Calculated properties

C interstitial near the nitrided SiO$_{2}$/4H-SiC interface on the polar (0001) and (000-1) faces, 5.4 Å into the 4H-SiC from interface 2, the C face, (000-1), of 4H-SiC against nitrided SiO2, bonded to 1 C + 2 Si at charge +2, bonded to 4 Si at charge -2 by HSE06 (remark: one site in one model; this method missed its lab check) => isotropic C-13 hyperfine coupling of the atom with the largest spin density, charge state -1 40.5 MHz
C_O with added H near the a-Al$_{2}$O$_{3}$/a-InGa$_{3}$Zn$_{2}$O$_{8}$ interface, 1.0 Å deep in a-InGa$_{3}$Zn$_{2}$O$_{8}$, measured from interface 1 by HSE06 (remark: one site in one model; the passivant doesn't stay bonded at the defect; its depth differs with its charge; this method missed its lab check) => isotropic C-13 hyperfine coupling of the atom with the largest spin density, charge state +6 175.8 MHz